Within DFT (LDA), CdZnO2 (P3m1) is found to have a ΔE (vs. Pmc21 phase) of 43.29 meV per atom. Within SevenNet-0 (machine-learned potential), TiVO4 (I-4m2) (started as Imm2) is found to have a ΔE (vs. Pmc21 phase) of -4.69 meV per atom. zinc-blende SiGe (F-43m) was studied in SCAN, where its ΔE (vs. Pmc21 phase) equals 11.11 meV per atom.